At the GGA-PBE level, W on the Sc site (W_Sc) in Al₂InO₆Sc (space group R3, #146) (sublattice concentration 1/4) shows a total spin magnetic moment of the cell of 2.927 μ_B.

According to GGA-PBE, B on the C site (B_C) in B3 titanium carbide (sublattice concentration 1/16) (remark: doubtful) has a total spin magnetic moment of the cell of 0.332 μ_B and a max. atomic spin moment m_s of 0.065 μ_B.

According to BLYP, a neutral Ta monovacancy (V_Ta) in N₂NaTa (space group R3̄m, #166) (28-atom simulation cell) (remark: doubtful: the moment doesn't fit the electron count, so bands are partly filled on this k-mesh) has a total spin magnetic moment of the cell of 4.089 μ_B and a max. atomic spin moment m_s of 0.365 μ_B.

At the LDA level, Re on the Mo site (Re_Mo) (site 2 of 2) in ordered W₀.₂₅Mo₀.₇₅S₂ (space group P6̄m2, #187) (doped with 16.7% rhenium) (remark: doubtful) shows a total spin magnetic moment of the cell of 0.001 μ_B and a max. atomic spin moment m_s of 0.001 μ_B.

At the PBE+D3(BJ) level, a neutral Bi interstitial (Biᵢ) in BiTeCl (bismuth tellurochloride) (space group P6₃mc, #186) (-1% biaxial strain in the (0001) plane of the ordered structure, 24-atom supercell) shows a total spin magnetic moment of the cell of 0.997 μ_B and a max. atomic spin moment m_s of 0.258 μ_B.

At the LDA level, As on the C site (As_C) (site 2 of 6) in C₂SiZr (space group P3m1, #156) (sublattice concentration 1/24) (remark: doubtful) shows a total spin magnetic moment of the cell of 0.000 μ_B and a max. atomic spin moment m_s of 0.000 μ_B.

According to r²SCAN, a neutral O monovacancy (V_O) (next to 1 Ti) in BaO₆SnSrTi (space group Pmm2, #25) (30-atom simulation cell) has a total spin magnetic moment of the cell of 2 μ_B and a max. atomic spin moment m_s of 0.393 μ_B.

At the AM05 level, As on the S site (As_S) in a sheet of GaS (gallium(II) sulfide) (in-plane strain ε_xx = ε_yy = +1.2%, 25% As) (remark: doubtful: the moment doesn't fit the electron count, so bands are partly filled on this k-mesh) shows a total spin magnetic moment of the cell of 0.603 μ_B and a max. atomic spin moment m_s of 0.214 μ_B.

At the PBE0 level, Mg on the Ga site (Mg_Ga) in Al₂GaInN₄ (space group Pm, #6) (sublattice concentration 1/4) (remark: doubtful) shows a total spin magnetic moment of the cell of 0.000 μ_B and a max. atomic spin moment m_s of 0.000 μ_B.

At the PBE+U level, a neutral Zr monovacancy (V_Zr) in HfO₈TiZr₂ (space group I4̄2m, #121) (24-atom simulation cell) shows a total spin magnetic moment of the cell of 4 μ_B and a max. atomic spin moment m_s of 0.702 μ_B.

At the LDA level, C on the N site (C_N) (site 4 of 6) in Al₅InN₆ (space group P3m1, #156) (doped with 16.7% carbon) (remark: doubtful) shows a total spin magnetic moment of the cell of 0.210 μ_B and a max. atomic spin moment m_s of 0.101 μ_B.

According to GGA-PBEsol, Si on the I site (Si_I) (site 1 of 2) in I₂O₆Zn (space group P2₁, #4) (doped with 12.5% silicon) has a total spin magnetic moment of the cell of 1 μ_B and a max. atomic spin moment m_s of 0.167 μ_B.

According to RPBE, a neutral Nb monovacancy (V_Nb) in KNbO₃ (potassium niobate) (space group Pm, #6) (30-atom simulation cell) has a total spin magnetic moment of the cell of 0.999 μ_B and a max. atomic spin moment m_s of 0.781 μ_B.

At the WC level, a neutral Nb monovacancy (V_Nb) in Li₂NbO₆Ta (space group R3, #146) (40-atom simulation cell) shows a total spin magnetic moment of the cell of 5 μ_B and a max. atomic spin moment m_s of 0.994 μ_B.

According to GGA-PBE, a neutral H monovacancy (V_H) (site 1 of 2) in a sheet of CaCdH₄O₄ (20-atom simulation cell) has a total spin magnetic moment of the cell of 1 μ_B and a max. atomic spin moment m_s of 0.455 μ_B.

At the GGA-PBE level, F substituting for O (site 1 of 6) in MgI2O6 (space group P21) (4.17% F) shows a total spin magnetic moment of the cell of 1 μ_B.

According to GGA-PBEsol, a neutral As vacancy (site 3 of 4) in Al5PAs4 (space group Cm) (30-atom cell) (remark: doubtful: the moment doesn't fit the electron count, so bands are partly filled on this k-mesh) has a total spin magnetic moment of the cell of 0.831 μ_B and a max. atomic spin moment m_s of 0.037 μ_B.

At the GGA-PBE level, a neutral N monovacancy (V_N) (site 5 of 8) in GeN₄Si₂ (space group Pm, #6) (28-atom simulation cell) (remark: doubtful) shows a total spin magnetic moment of the cell of 0.415 μ_B and a max. atomic spin moment m_s of 0.050 μ_B.

At the GGA-PBE level, Al on the Zn site (Al_Zn) (site 1 of 3) in Cd₃S₅TeZn₃ (space group P3m1, #156) (sublattice concentration 1/9) (remark: doubtful: the moment doesn't fit the electron count, so bands are partly filled on this k-mesh) shows a total spin magnetic moment of the cell of 0.552 μ_B and a max. atomic spin moment m_s of 0.026 μ_B.

At the r²SCAN level, a neutral Cl monovacancy (V_Cl) in Cs₂PdCl₄ (cesium tetrachloropalladate(II)) (space group P4/mmm, #123) (28-atom simulation cell) shows a total spin magnetic moment of the cell of 1 μ_B and a max. atomic spin moment m_s of 0.641 μ_B.

At the GGA-PBE level, Ca on the Y site (Ca_Y) (site 1 of 3) in O₆ScY₃ (space group R3, #146) (sublattice concentration 1/9) shows a total spin magnetic moment of the cell of 1 μ_B and a max. atomic spin moment m_s of 0.193 μ_B.

At the rVV10 level, Ag on the Ge site (Ag_Ge) in α-PbO2-type germanium dioxide (doped with 25% silver) (remark: doubtful: the moment doesn't fit the electron count, so bands are partly filled on this k-mesh) shows a total spin magnetic moment of the cell of 0.874 μ_B and a max. atomic spin moment m_s of 0.298 μ_B.

According to PBE+D3(BJ), Bi on the Sn site (Bi_Sn) (site 4 of 4) in ordered SnS₁.₇₅Se₀.₂₅ (space group Pm, #6) (sublattice concentration 1/8) (remark: doubtful: the moment doesn't fit the electron count, so bands are partly filled on this k-mesh) has a total spin magnetic moment of the cell of 0.556 μ_B and a max. atomic spin moment m_s of 0.063 μ_B.

According to GGA-PBE, a neutral Ti vacancy (site 2 of 2) in HfTi3O8 (space group P-4m2) (48-atom cell) has a total spin magnetic moment of the cell of 3.983 μ_B and a max. atomic spin moment m_s of 0.609 μ_B.

At the rev-vdW-DF2 level, the neutral Cu interstitial (Cuᵢ) in O₃Pb₂Sn (space group P2₁/m, #11) (24-atom simulation cell) (remark: doubtful) shows a total spin magnetic moment of the cell of 0.062 μ_B and a max. atomic spin moment m_s of 0.002 μ_B.

At the GGA-PBE level, P on the O site (P_O) (site 1 of 2) in Ge₂HfO₈Zr (space group I4̄, #82) (sublattice concentration 1/16) shows a total spin magnetic moment of the cell of 1 μ_B and a max. atomic spin moment m_s of 0.372 μ_B.

At the PW91 level, P on the S site (P_S) in a sheet of HfSSe (doped with 14.3% phosphorus) (remark: doubtful: the moment doesn't fit the electron count, so bands are partly filled on this k-mesh) shows a total spin magnetic moment of the cell of 0.778 μ_B and a max. atomic spin moment m_s of 0.089 μ_B.

At the vdW-DF-cx level, a neutral Ga monovacancy (V_Ga) (site 1 of 2) in Ga₂In₂S₃Se (space group P3m1, #156) (32-atom supercell at +1.5% (0001) epitaxial strain) (remark: doubtful) shows a total spin magnetic moment of the cell of 0.331 μ_B and a max. atomic spin moment m_s of 0.024 μ_B.

According to LDA, a neutral Zr vacancy in HfZrO4 (space group P-4m2) (under +2.4% of biaxial strain in the (001) plane, 24-atom cell) has a total spin magnetic moment of the cell of 4 μ_B and a max. atomic spin moment m_s of 0.379 μ_B.

According to LDA, Bi on the Si site (Bi_Si) in beta-silicon nitride (sublattice concentration 1/12) (remark: doubtful) has a total spin magnetic moment of the cell of 0.500 μ_B and a max. atomic spin moment m_s of 0.128 μ_B.

At the WC level, Cu on the Mg site (Cu_Mg) in MgO₃Pb (space group R3c, #161) (sublattice concentration 1/8) shows a total spin magnetic moment of the cell of 1.074 μ_B and a max. atomic spin moment m_s of 0.638 μ_B.

According to r2SCAN+rVV10, Ga on the W site (Ga_W) (site 3 of 4) in ordered WS₁.₇₅Se₀.₂₅ (space group Pm, #6) (doped with 12.5% gallium) (remark: doubtful) has a total spin magnetic moment of the cell of 0.000 μ_B and a max. atomic spin moment m_s of 0.000 μ_B.